First-principles data

With DFT (PBEsol), we obtain for inverse Heusler Mn2CoSi in F-43m a calculated bandgap of 0.00 eV.